DFT results

HF-treated Si(111) (starting termination of one H per top Si, uptake of 2.6 HF per nm²), recoil ejection of Si2HF3 from the surface, T = 0 K, supercell area 1.15 nm², outward normal recoil of the whole Si2HF3 species, with its Si atom 2.96 Å deeper than the topmost atom and 2 Si–Si bonds to the surface; HSE06 on r2SCAN geometries (remark: the same calculation in r2SCAN missed its lab check on differences between elements' cohesive energies); frozen-fragment dissociation energy for loss of neutral Si2HF3 4.91 eV
initial transition state for cleaving the Si-Si bond of SiF3-Si(OH)3 (cluster model of Si) with aqueous F⁻, 3 further explicit waters, etchant at 1 mol/L, associative path; at this point: Si-F forms; ωB97M-V/SMD//B3LYP-D4; Wiberg bond order (WBO) of the silicon–silicon bond to the leaving group 0.79; IAO-derived charge of the silicon center 1.54 e; IAO charge on the leaving Si 1.54 e; forming-bond Si–F Wiberg index 0.07
amorphous In-Ga oxide (In:Ga = 2:1), O atom (bonded to 4 In at 2.17 to 2.29 Å), defect-free, quenched sample 7; r2SCAN meta-GGA (remark: such values missed their lab check; a learned potential made the glass); ¹⁷O quadrupole coupling constant (C_Q) -2.14 MHz; EFG asymmetry parameter η 0.89
splitting of surface-bound NbF5 into adsorbed NbF4 and one fluorine adatom on the silicon-terminated (10-12) face of NbSi2 precovered with 9.8 hydrogen atoms per square nanometer, lateral cell area: 1.53 nm²; harmonic transition-state theory on optB88-vdW//rev-vdW-DF2 (remark: the same calculation in rev-vdW-DF2 missed its lab check on clean surfaces' barriers; the layer rearranges into a higher form than its reference, and a lower one may exist; may be too fast, as any rise to the separated fragments isn't counted); log10(reaction probability per collision from the gas) at 300 °C, site blocking by the layer ignored -3.4
molybdenum (#229), C_i-F_Mo defect pair (F off-center), 108-site supercell, C–F distance 2.62 Å, no shared host neighbors, C coordinated by 5 Mo and F by 4 Mo; r2SCAN meta-GGA (remark: not checked against measurements; may include binding to the vacancy beside F; the interaction reaches far, so further shells and periodic images may matter); binding energy (positive for attraction) 0.351 eV
osmium monosilicide (#221), self-supporting film (orientation (111), thickness 1.1 nm), 13 atomic layers, Si-terminated on both sides, T = 300 K, transport along [10-1]; PBEsol + non-self-consistent spin-orbit coupling on rescaled r2SCAN geometries (remark: not checked against measurements); ballistic conductance per unit width at E − EF = -0.2 eV 9.14 G₀/nm; ballistic conductance per unit width at E − EF = -0.1 eV 9.23 G₀/nm; ballistic conductance per unit width at E − EF = +0.1 eV 6.32 G₀/nm; ballistic conductance per unit width at E − EF = +0.2 eV 5.65 G₀/nm
zirconium oxide (#29), Zn_Zr center; DD-RSH-CAM; maximum stable charge state, q_max 2 e; lowest stable charge state q -2 e
amorphous Ga-Zn-O with Ga:Zn = 2:1, O atom (bonded to 3 Ga; 3.90 Å from the defect) at interstitial H (charge -1; as a hydroxyl; nearest metals Ga at 2.4 Å, Ga at 2.4 Å, Ga at 2.7 Å, Zn at 2.8 Å and Ga at 3.1 Å); r2SCAN meta-GGA (remark: not checked against measurements; a learned potential made the glass; metals trap two of the electrons; includes a lasting rearrangement of the glass; without the cell's charged background, about 0.2 eV higher per unit of positive charge; with the core hole its sign may differ); initial-state chemical shift of the O 1s binding energy from its mean in the defect-free film -0.09 eV; initial-state oxygen 1s core-electron binding energy minus that of the same atom without the defect 0.26 eV
reaction Ru(CH2CHCHCH2)(PhEt)* + O* → Ru(PhEt)* + CH2CHCHCH2O* on Ru(0001), PhEt: ethylbenzene; harmonic transition-state theory on RPBE//rev-vdW-DF2 (remark: a bond is so stretched that an adsorbate may be little more than its pieces; the barrier may be far too high, as the path may not begin at the reactant's lowest pose; only an estimate, as no saddle converged); log10 of the forward rate constant in s⁻¹ at 200 °C, per site at unit coverages -13.3; log10 of the forward rate constant in s⁻¹ at 300 °C, per site at unit coverages -8.8; log10 of the forward rate constant in s⁻¹ at 400 °C, per site at unit coverages -5.6
Ti at the Σ3 (111)[1-10] symmetric tilt grain boundary in bcc W, substituting for W, 5.75 solute atoms per nm²; LAK + Landauer transport (remark: the same calculation in r2SCAN missed its lab check on pure metals' clean boundaries; the solute hardly binds there; the solute's site lies off the boundary plane; the functionals differ widely on the added resistance; may not be converged); ΔRA relative to the clean boundary 0.14 fΩ m²; RA 1.81 fΩ m²; mean electron reflection probability 57.2 %; ballistic Landauer conductance per unit area 0.3158 ×10¹⁵ S/m²
amorphous InGaZnO_x (In/Ga/Zn molar ratio 5/1/6), In atom (with a share of the trapped electrons; neighbours O at 2.08, 2.16 and 2.55 Å; nearest metal Zn at 2.50 Å; 3.32 Å from the defect) at an O vacancy holding one H (charge -1; as H on metal; the missing O was bonded to 3 In and 1 Zn; nearest metals Zn at 1.7 Å, In at 1.9 Å, In at 2.7 Å, Zn at 3.1 Å and In at 3.2 Å); LAK ΔSCF on r2SCAN geometries (remark: not checked against measurements; a learned potential made the glass; metals trap two of the electrons, and in HSE06 such forms are almost never as stable as charge +1; without the cell's charged background, about 0.2 eV higher per unit of positive charge); ΔEB(In 3d) with respect to the pristine-film In average -0.01 eV
cubic indium sesquioxide, Au_In center, In site in a shell of 6 O, mean radius 2.19 Å, charge states +1 and 0 with net moments of 1 μB and 0 μB respectively, the +1 state being metastable; HSE06 hybrid DFT (remark: one charge is never the lowest (negative U); the host also self-traps holes; such barriers missed their lab check, and real ones can be far lower); classical hole capture barrier at charge 0 from the configuration coordinate diagram 0.02 eV; Marcus hole-capture barrier, q = 0 0.01 eV
H-passivated 2×1 Ge(100) surface with each dimer atom capped by a single H, recoil ejection of GeH from the surface, T = 0 K, supercell area 1.28 nm², one trajectory following a 8.04 eV outward normal recoil of the whole GeH species, with its Ge atom 1.45 Å deeper than the topmost atom and 3 Ge–Ge bonds to the surface; r2SCAN molecular dynamics; change in GeH height from 0 to 121.57 fs 3.51 Å; change in GeH height from 0 to 149.39 fs 4.01 Å; change in GeH height from 0 to 181.88 fs 4.51 Å
hydroxylated (-111) surface of monoclinic HfO2 with 2.3 terminal OH/nm² and 2.3 bridging OH/nm², band of the Hf-O stretch of OH bonded to two Hf (mixed with the bend of OH bonded to two Hf; the higher in wavenumber of 2 such; one mode per cell) at the reacting site after the step O-H* + HfBr4 → O-HfBr3* + HBr, A_cell = 1.3 nm²; r2SCAN+rVV10 (remark: such values missed their lab check in r2SCAN+rVV10; the product may have lower forms; less sure, as it couples to atoms that were held); harmonic vibrational wavenumber ν̃ 607 cm⁻¹
cobalt at the coincidence-lattice interface of molybdenum (110) with the nitrogen-terminated (0001) face of WC-type TaN, 1.05 nm² of interface per solute atom, surface cell ratio 15:14, relative rotation 0.4°, residual TaN strain 1.4% / -0.7%; r2SCAN meta-GGA (remark: not checked against measurements; an idealized interface, with no sites tried inside the TaN; the fracture surfaces are metastable); surface segregation energy, substitutional solute in bulk Mo to the TaN fracture surface, negative if bound -0.88 eV
atomic N adsorbed on Pt(111), with a quarter layer of O in fcc hollows (2×2), coverage 0.94 per nm², reacted: NO (with O from the surface, on Pt); RPBE (remark: not checked against measurements; other products may be lower); reactive adsorption energy from the gas (negative if exothermic) -4.68 eV